Bi2MgO4 (C2/m, no. 12) was studied in a photodiode's simulation (drift-diffusion, with HSE06's gap and AMSET on r2SCAN's bands), where its bandwidth-efficiency product equals 0.00 GHz and its quantum efficiency at 355 nm equals 0.00 %. Within a photodiode's simulation (drift-diffusion, with HSE06's gap and AMSET on r2SCAN's bands), tetragonal yttrium oxide fluoride is found to have a bandwidth-efficiency product of 0.00 GHz and a quantum efficiency at 193 nm of 0.00 %. Within a photodiode's simulation (drift-diffusion, with HSE06's gap and AMSET on r2SCAN's bands), Sr2ZnS3 (Pnma, no. 62) is found to have a bandwidth-efficiency product of 0.00 GHz and a quantum efficiency at 470 nm of 0.00 %. Within a photodiode's simulation (drift-diffusion, with HSE06's gap and AMSET on r2SCAN's bands), spinel cadmium aluminum oxide is found to have a bandwidth-efficiency product of 0.00 GHz and a quantum efficiency at 355 nm of 0.00 %. Within a photodiode's simulation (drift-diffusion, with HSE06's gap and carriers and r2SCAN+rVV10's spectrum), Cs3KS4 (Immm, no. 71) is found to have a bandwidth-efficiency product of 0.00 GHz and a quantum efficiency at 850 nm of 0.00 %. Within a photodiode's simulation (drift-diffusion, with HSE06's gap and AMSET on r2SCAN's bands), ZrSeS (P3m1) is found to have a bandwidth-efficiency product of 0.00 GHz and a quantum efficiency at 780 nm of 0.00 %. Within a photodiode's simulation (drift-diffusion, with HSE06's gap and AMSET on r2SCAN's bands), magnesium hafnate (MgHfO3) (R3c, no. 161) is found to have a bandwidth-efficiency product of 0.00 GHz and a quantum efficiency at 213 nm of 0.00 %. Al4SiC4 (P63mc, no. 186) was studied in a photodiode's simulation (drift-diffusion, with HSE06's gap and carriers and r2SCAN+rVV10's spectrum), where its bandwidth-efficiency product equals 0.00 GHz and its quantum efficiency at 850 nm equals 0.00 %. Within a photodiode's simulation (drift-diffusion, with HSE06's gap and AMSET on r2SCAN's bands), indium telluride chloride (InTeCl) (P21/c, no. 14) is found to have a bandwidth-efficiency product of 0.00 GHz and a quantum efficiency at 670 nm of 0.00 %. Within a photodiode's simulation (drift-diffusion, with HSE06's gap and AMSET on r2SCAN's bands), zinc telluride (ZnTe) is found to have a bandwidth-efficiency product of 0.00 GHz and a quantum efficiency at 630 nm of 0.00 %. Within a photodiode's simulation (drift-diffusion, with HSE06's gap and carriers and r2SCAN+rVV10's spectrum), PdTeBr2 (P-1, no. 2) is found to have a bandwidth-efficiency product of 0.00 GHz. orthorhombic ZnSiN2 (Pna21) was studied in a photodiode's simulation (drift-diffusion, with HSE06's gap and carriers and r2SCAN's spectrum), where its bandwidth-efficiency product equals 0.00 GHz and its quantum efficiency at 940 nm equals 0.00 %. Within a photodiode's simulation (drift-diffusion, with HSE06's gap and carriers and r2SCAN's spectrum), FePS (P21/c, no. 14) is found to have a bandwidth-efficiency product of 0.00 GHz.